Simulation summary

compound  system  theory  remark  solution energy per Ba from rock-salt (B1) BaO, precipitating monoclinic ZrO2 [eV per Ba]  vacuum-level offset of the doped film minus that of the undoped film (dopant-side face relative to the opposite face) [eV]
unsupported (100) nanosheet comprising 6 cationic layers of orthorhombic Pca21-ZrO2  clean 1×2 slab, polar direction c, 1 V_O and 1 substitutional Ba on Zr sites per 51 Å² cell, dopants in cation layer 1 (surface)  r2SCAN+rVV10  not checked against measurements; the doped film is only metastable  -1.162  -1.75